Calculated properties

The etch step CHF3(g) → CF2 (near the surface, with no covalent bond to it) + F (on 2 Ga) + H (on 1 O) (CHF3 breaking its C-F bond) on pristine β-Ga₂O₃(010) (cell area 1.37 nm²) was studied in r2SCAN+rVV10 (remark: other bonds change too; the surface is metastable, as it has a lower form), where its F-C distance at the transition state (a bond that the reaction breaks) equals 1.94 Å and its lower bound on the transition state's imaginary frequency equals 301 cm-1. The etch step COF2(g) → COF (on 1 N) + F (on 1 Si) (COF2 breaking its C-F bond) on pristine β-Si₃N₄(10-10) (cell area 1.32 nm²) was studied in r2SCAN+rVV10, where its F-C distance at the transition state (a bond that the reaction breaks) equals 1.59 Å. The etch step CH3F(g) → CH3 (on 1 O) + F (on 1 Hf), with the surface's O-Hf formed, and Hf-O parted (CH3F breaking its C-F bond) on uncovered amorphous HfO₂ surface (1.19 nm² supercell) was studied in r2SCAN+rVV10 (remark: one patch of a glass that a learned potential made), where its F-C distance at the transition state (a bond that the reaction breaks) equals 1.96 Å and its lower bound on the transition state's imaginary frequency equals 467 cm-1. Within r2SCAN+rVV10, the etch step CH2F2(g) → CH2F (on 1 S) + F (on 1 Zn) (CH2F2 breaking its C-F bond) on zinc-blende-structure ZnS(110), clean (1.22 nm² supercell) is found to have a F-C distance at the transition state (a bond that the reaction breaks) of 2.01 Å and a lower bound on the transition state's imaginary frequency of 381 cm-1.